Calculated properties

compound & case & functional & remark & ⁷¹Ga quadrupolar coupling constant C_Q [MHz] \\
\hline
amorphous InGaZnO4 of low density (5.53 g/cm³) & Ga atom (bonded to 4 O; 2.95 Å from the defect) at interstitial H (charge +1; as a hydroxyl; nearest metals In at 2.7 Å, In at 2.7 Å, Ga at 2.9 Å, In at 3.6 Å and Ga at 4.0 Å) & LAK on r2SCAN geometries & such values missed their lab check; a learned potential made the glass & 16.0 \\